First-principles data

At the r²SCAN+rVV10 with HSE06 band edges level, BaAgSb(10-12) grown on CdTe(110) shows a band offset VBM(BaAgSb) − VBM(CdTe) of 1.05 eV and a band offset CBM(BaAgSb) − CBM(CdTe) of 0.116 eV.
At the r²SCAN+rVV10 level, Pnnm RuAs2(001) on I-42d CuInS2(101) shows a work of separation (WoS) of 1.26 J/m², a minimum interfacial distance of 2.27 Å and an interface dipole potential step ΔV of -0.483 eV.
At the r²SCAN+rVV10 with HSE06 band edges level, NdAlO3(11-20) grown on BaNb2O6(010) (remark: 4f levels left out) shows a band offset VBM(NdAlO3) − VBM(BaNb2O6) of 0.444 eV and a band offset CBM(NdAlO3) − CBM(BaNb2O6) of 1.78 eV.
At the r²SCAN+rVV10 with HSE06 band edges level, CaI2 on PtTe2 (remark: this method failed a lab check: barrier for holes) shows a band offset VBM(PtTe2) − VBM(CaI2) of 2.56 eV.
At the r²SCAN+rVV10 with HSE06 band edges level, BaSrTi2O6(100) [perovskite (110)] grown on La2Hf2O7(110) shows a band offset VBM(BaSrTi2O6) − VBM(La2Hf2O7) of 0.737 eV and a band offset CBM(BaSrTi2O6) − CBM(La2Hf2O7) of -1.86 eV.
At the HSE06 with r²SCAN's spin-orbit shift level, a WSTe/SnS heterobilayer shows a calculated Eg(SnS) of 2.13 eV and a calculated Eg(WSTe) of 1.65 eV.
According to r²SCAN+rVV10, the Sr3P2O8(01-15)/CuGaSe2(103) interface has a work of separation (WoS) of 0.947 J/m², a minimum interfacial distance of 1.97 Å and an interface dipole potential step ΔV of -1.72 eV.
At the r²SCAN+rVV10 level, I4/m Ti5Se4(100) on Fm-3m BaS(100) shows a minimum interfacial distance of 2.49 Å and an interface dipole potential step ΔV of 1.14 eV.
At the r²SCAN+rVV10 with HSE06 band edges level, the Bi(0001)/rutile-type MgF2(110) interface shows an electron Schottky barrier of 2.56 eV.
According to r²SCAN+rVV10 with HSE06 band edges, a NiAl(110)/Lu2Ti2O7(110) Schottky contact (remark: this method failed a lab check: a barrier's change between two metals on one substrate) has an electron Schottky barrier of 0.587 eV and a hole Schottky barrier of 3.69 eV.
At the r²SCAN+rVV10 with HSE06 band edges level, hexagonal GaN(10-10) grown on RuAs2(001), lattice match 2 shows a band offset VBM(GaN) − VBM(RuAs2) of -1.64 eV and a band offset CBM(GaN) − CBM(RuAs2) of 0.560 eV.
According to r²SCAN+rVV10, R-3m RbTmO2(0001) on P42/mnm TiO2(110) has a work of separation (WoS) of 0.547 J/m², a minimum interfacial distance of 3.05 Å and an interface dipole potential step ΔV of -3.80 eV.